* surface-bound CH3CC on aluminum-terminated Al3Ti(110): RPBE//rev-vdW-DF2 (remark: the same calculation in rev-vdW-DF2 missed its lab check) formation energy w.r.t. CH4(g) + H2(g) 4.50 eV
* CH3N(CH2)CH3 adsorbed on Ru(0001): RPBE//rev-vdW-DF2 (remark: the same calculation in rev-vdW-DF2 missed its lab check) formation energy relative to CH4(g), NH3(g) and H2(g) 3.41 eV
* F on O's site in amorphous InGaZnO4 of low density (5.24 g/cm³), at an O site originally bonded to Ga at 1.91 Å, Zn at 1.95 Å, In at 2.17 Å, Fermi level at the conduction band minimum, against ½F2 and ½O2: DD-PBE0 (remark: a learned potential made the glass; not checked against measurements; one site in one model) formation energy in charge state +1 0.02 eV, formation energy in charge state -1 -0.79 eV
* Ir(CH3C(O)CC(CH3)O)(acac)2 adsorbed on Ir(211), acac: acetylacetonate: r2SCAN+rVV10//rev-vdW-DF2 (remark: the same calculation in rev-vdW-DF2 missed its lab check) formation energy w.r.t. Ir(s) + CH4(g) + H2O(g) + H2(g) 14.36 eV
* SiCl adsorbed on Mo(111): r2SCAN+rVV10//rev-vdW-DF2 (remark: the same calculation in rev-vdW-DF2 missed its lab check) formation energy relative to SiH4(g), HCl(g) and H2(g) -2.91 eV
* V_O defect in the interface region of Al2O3 on Al0.25Ga0.75N(0001), 1.1 Å into amorphous Al2O3 from interface 2 (N face, (000-1), of Al0.25Ga0.75N), site bonded to 3 Al, E_F at the Al0.25Ga0.75N VBM, relative to O2 molecules: HSE06 hybrid DFT (remark: one site in one model; the defect moves or rebonds away from this site; not converged with the cell's size; not checked against measurements) defect formation energy in charge state -2 14.18 eV
* H_i in a-In-Zn-O (In:Zn = 2:1), mean over 11 sites with 2 In around the site, Fermi level at the conduction band minimum, against ½H2: HSE06 hybrid DFT (remark: a learned potential made the glass; not checked against measurements; some of its traps are shallow in r2SCAN, and may ionise in a larger cell) formation energy in charge state -1 (hydride configurations only for charge -1) 1.30 eV
* CH3CHC adsorbate on a Sc/Si-terminated ScSi(010) slab (bulk axes c < a < b): RPBE//rev-vdW-DF2 (remark: the same calculation in rev-vdW-DF2 missed its lab check) formation energy w.r.t. CH4(g) + H2(g) 3.86 eV
* atomic H adsorbed on Al/Sc-terminated Al3Sc(111) precovered with 14.6 N per nm², 1.16 nm² cell: optB88-vdW//rev-vdW-DF2 (remark: the same calculation in rev-vdW-DF2 missed its lab check on clean surfaces; the surface itself rearranges; the layer rearranges into a lower form than its reference; may include a further rebuilding of the surface) reaction energy of formation from gaseous H2 -0.90 eV, coverage-induced change in adsorption energy from the clean surface (positive if weaker) -0.47 eV
* oxygen interstitial (O_i) in a-In-Ga-Zn-O with In:Ga:Zn = 1:2:1, where, in charge state 0, a peroxide bond joins an O lying 2.03 Å from Zn and 2.17 Å from In to an O lying 2.18, 2.25 and 2.52 Å from three In atoms, E_F at the conduction band bottom, referenced to half the energy of O2: HSE06 hybrid DFT (remark: a learned potential made the glass; not checked against measurements, and a related check on crystals missed; one site in one model) formation energy in charge state 0 0.71 eV, formation energy in charge state -2 -2.16 eV
* Ni(CH2CHCH2)Cp adsorbed on Ni/Si-terminated NiSi(111): r2SCAN+rVV10//rev-vdW-DF2 (remark: the same calculation in rev-vdW-DF2 missed its lab check) formation energy (against Ni(CH2CHCH2)Cp(g)) -2.15 eV, reaction energy of formation from solid nickel, gaseous CH4 and gaseous H2 8.76 eV
* Al(C2H5)Cp adsorbed on Al/Ni-terminated NiAl(110): optB88-vdW//rev-vdW-DF2 (remark: the same calculation in rev-vdW-DF2 missed its lab check) reaction energy of formation from solid aluminum, gaseous CH4 and gaseous H2 5.72 eV
* F on O's site in amorphous In-Ga-Zn oxide (In:Ga:Zn = 2:1:2), at an O site originally bonded to Ga at 1.80 Å, Zn at 1.96 Å, In at 2.10 Å, Fermi level at the conduction band minimum, against ½F2 and ½O2: DD-PBE0 (remark: a learned potential made the glass; not checked against measurements; one site in one model) formation energy in charge state +1 -0.14 eV, formation energy in charge state -1 0.74 eV
* F on O's site in amorphous In-Zn oxide (In:Zn = 1:3), at an O site originally bonded to Zn at 1.93 Å, Zn at 2.02 Å, Zn at 2.03 Å, In at 2.11 Å, Fermi level at the conduction band minimum, against ½F2 and ½O2: HSE06 (relaxed in HSE06) (remark: a learned potential made the glass; not checked against measurements; one site in one model) formation energy in charge state +1 -0.68 eV, formation energy in charge state -1 0.80 eV
* SiH on Rh(111) with 7.0 preadsorbed SiCl per nm², 1.01 nm² of surface per periodic cell: rev-vdW-DF2 (remark: this method missed its lab check on clean surfaces) formation energy w.r.t. SiH4(g) + H2(g) -1.82 eV, coverage-induced change in adsorption energy from the clean surface (positive if weaker) 0.03 eV
* atomic H on the mixed Al/Rh-terminated RhAl(110) surface: RPBE//rev-vdW-DF2 (remark: the same calculation in rev-vdW-DF2 missed its lab check) reaction energy of formation from gaseous H2 -0.37 eV